Calculations on MgAg2I4 [I-42m] with r²SCAN yield a stiffness matrix element C33 of 18.08 GPa, a stiffness matrix element C44 of 8.36 GPa, a VRH Poisson's ratio of 0.334, a speed of sound (longitudinal, polycrystalline) of 2.105 km/s, a polycrystalline transverse sound velocity of 1.051 km/s and a Debye temperature from elastic constants of 104.4 K. With GGA-PBEsol, we obtain for O1 Sc3 Sn1 [P4/mbm] a stiffness matrix element C33 of 111.6 GPa, a stiffness matrix element C44 of 45.12 GPa, a VRH Poisson's ratio of 0.329, a speed of sound (longitudinal, polycrystalline) of 5.493 km/s, a polycrystalline transverse sound velocity of 2.775 km/s and a Debye temperature from elastic constants of 360.1 K. Calculations on C2 Sc1 Se2 Y3 [P3m1] with GGA-PBEsol yield a stiffness matrix element C33 of 222.4 GPa, a stiffness matrix element C44 of 78.48 GPa, a VRH Poisson's ratio of 0.227, a speed of sound (longitudinal, polycrystalline) of 6.131 km/s, a polycrystalline transverse sound velocity of 3.646 km/s and a Debye temperature from elastic constants of 452.7 K. Calculations on Ta3WMn2 [P4/mmm] with GGA-PBEsol yield a stiffness matrix element C33 of 448.2 GPa, a stiffness matrix element C44 of 80.23 GPa, a VRH Poisson's ratio of 0.333, a speed of sound (longitudinal, polycrystalline) of 4.978 km/s, a polycrystalline transverse sound velocity of 2.493 km/s and a Debye temperature from elastic constants of 338.7 K. With HSE, we obtain for C1 Fe1 La2 Zn1 [P4/mmm] a stiffness matrix element C33 of 296.6 GPa, a stiffness matrix element C44 of 29.82 GPa and a VRH Poisson's ratio of 0.277. With HSE, we obtain for Ba2Ag3GaAl4 [P-4m2] a stiffness matrix element C33 of 67.52 GPa, a stiffness matrix element C44 of 29.89 GPa and a VRH Poisson's ratio of 0.304. With GGA-PBEsol, we obtain for C4 Hf1 Mo1 Ta2 [I-4m2] a stiffness matrix element C33 of 717.6 GPa, a stiffness matrix element C44 of 170.6 GPa and a VRH Poisson's ratio of 0.229. With optB88-vdW, we obtain for strontium hexafluorogermanate (SrGeF6) [R-3m] a stiffness matrix element C33 of 165.9 GPa, a stiffness matrix element C44 of 26.15 GPa, a VRH Poisson's ratio of 0.326, a speed of sound (longitudinal, polycrystalline) of 4.816 km/s, a polycrystalline transverse sound velocity of 2.446 km/s and a Debye temperature from elastic constants of 349.6 K.